Computed values

Task: estimate the DFT-r2SCAN result for the point defect Be_Ni in NiSi₂ (nickel disilicide) (Fm-3m, #225).
Answer: net Bader charge of beryllium 1.53 e, atomic magnetic moment of beryllium 0 μ_B, trace of the relaxation volume tensor 1.4 Å3 and minimum Be-Si distance 2.33 Å

Task: estimate the DFT-r2SCAN result for vacancy-mediated migration of beryllium in Cu (copper) (Fm-3m, #225) (Cu-site substitutional–vacancy pair, vacancy also on the Cu site).
Answer: Bader atomic charge of beryllium in the transition-state configuration 1.36 e, magnetic moment of Be at the transition state 0 μ_B, defect relaxation volume in the saddle-point configuration -5.6 Å3 and closest Be-Cu contact in the saddle-point configuration 2.23 Å

Q: What does DFT-r2SCAN give for an extra Be atom in organosilicate glass (SiCOH) whose bridges are one-quarter CH₂ (net charge +2, mean of per-cell minimum-energy sites) (remark: the glass is a bond-switching model)?
A: The Be Bader charge is 1.77 e and the total spin moment M_tot is 0.0 μ_B.

Q: What does DFT-r2SCAN give for the point defect Li_Be in wurtzite beryllia (charge -1, atom: Be with 4 O at 1.58 to 1.67 Å, 2.7 Å from the defect)?
A: The ground-state Bader charge of Be is 1.72 e and the change in Be Bader charge relative to the perfect crystal is 0.00 e.